Computed values

Within PBE, Mg1 O6 Sn2 Zn1 (space group R3) (in the CdZnSn2O6 lattice) is found to have a ⟨dNN⟩ of 2.072 Å and an average Mg-site bond length (6 nearest neighbors) of 2.222 Å.